| crystal | symmetry | theory | calculated smallest direct gap [eV] |
|---|---|---|---|
| cubic perovskite caesium calcium fluoride | - | GW (G0W0 from PBE) | 10.53 |
| hexagonal ZnKP | P6$_{3}$/mmc | LDA | 0.691 |